Computed values

Crystal, Space group, Case, Theory, Result, measured
tetragonal ordered Mg₀.₅Zn₀.₅SnSe₂, "P4̄2m, #111", -, r2SCAN, lowest zone-center optical phonon frequency (negative if imaginary) 40.40 cm⁻¹, -
hexagonal intermetallic LaPt₂Ag₃, "P6/mmm, #191", -, BLYP, ΔH_f -0.51 eV per atom, -
orthorhombic elemental tin, "Cmcm, #63", -, PBEsol, electronic density of states near the Fermi level (within about 0.4 eV) 0.092 states/eV per atom; G_Hill 17.77 GPa; aggregate Young's modulus Y (VRH) 45.81 GPa; Poisson's ratio (Voigt–Reuss–Hill average) 0.289; empirically predicted hardness H_V 2.683 GPa; v_L (polycrystal) 3.379 km/s, "Sn (I41/amd): Young's modulus = 49.9 GPa (cast), Poisson's ratio = 0.34 (polycrystal, rolled), longitudinal speed of sound = 3.43 km/s; Sn (bct, I41/amd): Vickers hardness = 5 kgf/mm² (annealed); Sn (tetragonal, I41/amd): shear modulus = 20.4 GPa (polycrystal)"
orthorhombic ordered Ba₂Si₀.₅Ge₀.₅O₄, "Pmn2₁, #31", external pressure of 16 GPa, PBEsol, cell volume per atom 13.8 Å3/atom, -